formula, symmetry, functional, remark, result, expt.
rhombohedral La2GeI2 (0001)/cubic BaF2 (111) stack, -, r2SCAN+rVV10 with HSE06 band edges, -, valence-band edge of La2GeI2 above that of BaF2 3.84 eV; conduction-band edge of La2GeI2 above that of BaF2 -4.36 eV, -
"triclinic HfZrO4 (001) [baddeleyite (001)]/HfO2 (001) [Pbca] stack, fit 3", -, r2SCAN+rVV10 with HSE06 band edges, -, valence-band edge of HfZrO4 above that of HfO2 0.297 eV; conduction-band edge of HfZrO4 above that of HfO2 -0.344 eV, -
"Fm-3m Au(111) on Pnna BiTaO4(100), fit 2", -, r2SCAN+rVV10 with HSE06 band edges, this method failed a lab check: a barrier's change between two metals on one substrate, ΦBn 1.71 eV; ΦBp 2.50 eV, -
film of orthorhombic Mo2C (010) on TiO2 (101) [I4_1/amd], -, r2SCAN+rVV10, this method failed a lab check: work of separation, interface separation energy 1.81 J/m², -
Fm-3m Cu(100) on Cmce Ba5Sb4(100), -, r2SCAN+rVV10, -, minimum atom–atom distance between film and substrate 2.48 Å; interfacial dipole 0.590 eV, -
film of fcc Al (111) on orthorhombic Y4C5 (010), -, r2SCAN+rVV10, -, interface separation energy 2.07 J/m²; minimum atom–atom distance between film and substrate 2.00 Å; V_CPD 0.958 eV, -
Fm-3m LuS(100) on Pnma CaSnO3(001), -, r2SCAN+rVV10, this method failed a lab check: work of separation, interface separation energy 3.31 J/m², -
film of cubic CoAl (100) on tetragonal BiOI (001), -, r2SCAN+rVV10, -, minimum atom–atom distance between film and substrate 2.55 Å; interfacial dipole -0.172 eV, -
amorphous Al2Sn2O7 on GaN, -, r2SCAN with hybrid band edges, a learned potential made the glass, "valence band offset (VBO, barrier for holes) 1.28 eV", -
2H-SiC, -, r²SCAN, -, formation enthalpy -0.3 eV per atom, "SiC (β, cubic, F-43m): formation enthalpy = -65.3 kJ/mol (298 K)"
"cubic RbCaF3 (110)/cubic Ge (110) stack, fit 2", -, r2SCAN+rVV10 with HSE06 band edges, -, valence-band edge of RbCaF3 above that of Ge -6.25 eV; conduction-band edge of RbCaF3 above that of Ge 1.80 eV, -
film of orthorhombic Au2O3 (010) on orthorhombic InGaN2 (100) [wurtzite (11-20)], -, r2SCAN+rVV10, -, interface separation energy 2.31 J/m²; minimum atom–atom distance between film and substrate 1.27 Å; interfacial dipole 1.83 eV, -
ScZrN2, P4/mmm, r²SCAN, -, magnetic moment per atom 0.0 μB per atom, -
"film of cubic ZnSe (111)A on tetragonal La2O2Te (101), fit 3", -, r2SCAN+rVV10, -, interface separation energy 0.852 J/m²; minimum atom–atom distance between film and substrate 1.99 Å; interfacial dipole 2.14 eV, -
La2ZnO4, Pnma, r²SCAN, -, minimal coincident interface area (MCIA) with Si(111) at 2% tolerance 128 Å²; misfit strain for the best simple lattice match to Si(111) 14.1 %, -
film of β′-TaRu (101) on monoclinic ZnWO4 (010), -, r2SCAN+rVV10, -, minimum atom–atom distance between film and substrate 2.03 Å; interfacial dipole 0.571 eV, -
K5Na3Ta3Nb5O24, P1, r²SCAN, -, compression modulus 152 GPa, -
Zr3AlC2 MAX phase, -, r²SCAN, -, density 5.61 g/cm^3; ΔE vs. competing phases 18 meV atom⁻¹; cohesive energy (E_coh) 6.84 eV per atom; density of states at the Fermi level 0.26 per eV per atom, density = 5.77 g/cm³ (theoretical density from lattice parameters)
cubic Ge (110)/monoclinic Cu2SiSe3 (010) stack, -, r2SCAN+rVV10 with HSE06 band edges, -, valence-band edge of Ge above that of Cu2SiSe3 0.764 eV; conduction-band edge of Ge above that of Cu2SiSe3 0.0216 eV, -
TiNi6Cu, P4/mmm, r²SCAN, -, magnetic moment per atom 0.2 μB per atom, -
GaSb (110)–LaSi2 interface, -, r²SCAN, -, interfacial energy -0.0209 J/m², -
film of bcc Ta (110) on monoclinic Ta2O5 (100), -, r2SCAN+rVV10, this method failed a lab check: work of separation, interface separation energy 2.49 J/m², -
Cmcm ScGe(010) on Fm-3m NiSi2(110), -, r2SCAN+rVV10, -, interface separation energy 2.03 J/m²; minimum atom–atom distance between film and substrate 2.65 Å; V_CPD -1.80 eV, -
P-3m1 Ge2Sb2Te5(0001) on C2/c BiVO4(010), -, r2SCAN+rVV10, -, interface separation energy 0.325 J/m²; minimum atom–atom distance between film and substrate 3.11 Å; interfacial dipole -0.528 eV, -